First-principles data

With r²SCAN+rVV10, we obtain for CdZnMn2Te4 (I-42m) a density ρ of 5.35 g cm⁻³, an energy relative to competing phases of 17 meV/atom and a cohesive energy E_c of 3.02 eV atom⁻¹.
Calculations on Hg2SnGeAs4 (I-4) with r²SCAN+rVV10 yield a density ρ of 6.98 g cm⁻³, an energy relative to competing phases of 38 meV/atom, a cohesive energy E_c of 2.67 eV atom⁻¹ and a D(E_F) of 0.00 per eV per atom.
With r2SCAN, we obtain for Sr8Ti7SiO24 (Pm-3m) a density ρ of 5.16 g cm⁻³, an energy relative to competing phases of 30 meV/atom and a cohesive energy E_c of 6.40 eV atom⁻¹.
With r2SCAN, we obtain for Sc3ThZrCN4 (P2_1/m) a density ρ of 6.64 g cm⁻³, an energy relative to competing phases of 95 meV/atom, a cohesive energy E_c of 6.81 eV atom⁻¹ and a D(E_F) of 0.14 per eV per atom.
Calculations on La3OsIr2In3 (P-62m) with r2SCAN yield a density ρ of 10.59 g cm⁻³, an energy relative to competing phases of 96 meV/atom, a cohesive energy E_c of 5.17 eV atom⁻¹ and a D(E_F) of 0.82 per eV per atom.
Calculations on Ni2GaAl (P-6m2) with r2SCAN yield a density ρ of 6.44 g cm⁻³, an energy relative to competing phases of 81 meV/atom, a cohesive energy E_c of 4.39 eV atom⁻¹ and a D(E_F) of 0.36 per eV per atom.
With r2SCAN, we obtain for Pd3Pt3BeTe2 (P-62m) a density ρ of 13.02 g cm⁻³, a cohesive energy E_c of 4.50 eV atom⁻¹ and a D(E_F) of 0.494 per eV per atom.
With r2SCAN, we obtain for ZrTaN3 (P63cm) a density ρ of 8.39 g cm⁻³, a cohesive energy E_c of 7.02 eV atom⁻¹ and a D(E_F) of 0.184 per eV per atom.
With r2SCAN, we obtain for Sc3ReC4 (Immm) a density ρ of 6.59 g cm⁻³, an energy relative to competing phases of 82 meV/atom, a cohesive energy E_c of 6.79 eV atom⁻¹ and a D(E_F) of 0.16 per eV per atom.
With r2SCAN, we obtain for Ta3W2Au4 (I4/mmm) a density ρ of 18.24 g cm⁻³, an energy relative to competing phases of 45 meV/atom, a cohesive energy E_c of 6.03 eV atom⁻¹ and a D(E_F) of 0.45 per eV per atom.
With r2SCAN, we obtain for LaNbO4 (Cmc21) a density ρ of 5.98 g cm⁻³, an energy relative to competing phases of 33 meV/atom and a cohesive energy E_c of 7.01 eV atom⁻¹. In experiments on LaNbO4 (monoclinic, C2/c), the density is 5.906 g/cm³ (powder, X-ray density, XRD unit cell).
Calculations on Ba2Ge2Te (I-42d) with r²SCAN+rVV10 yield a density ρ of 4.57 g cm⁻³, an energy relative to competing phases of 193 meV/atom and a cohesive energy E_c of 4.05 eV atom⁻¹.
Calculations on ScIrAl2 (Fm-3m) with r²SCAN+rVV10 yield a density ρ of 7.93 g cm⁻³, an energy relative to competing phases of 202 meV/atom, a cohesive energy E_c of 5.58 eV atom⁻¹ and a D(E_F) of 0.36 per eV per atom.
With r2SCAN, we obtain for ZrCoSi (Pnma) a density ρ of 6.68 g cm⁻³, an energy relative to competing phases of -37 meV/atom, a cohesive energy E_c of 5.84 eV atom⁻¹ and a D(E_F) of 0.45 per eV per atom.
Calculations on Ac4Al3CrO12 (P4/mmm) with r2SCAN yield a density ρ of 8.75 g cm⁻³, an energy relative to competing phases of 1 meV/atom and a cohesive energy E_c of 6.61 eV atom⁻¹.
With r2SCAN, we obtain for Be3AsN (Pm-3m) a density ρ of 4.12 g cm⁻³, an energy relative to competing phases of 457 meV/atom and a cohesive energy E_c of 4.05 eV atom⁻¹.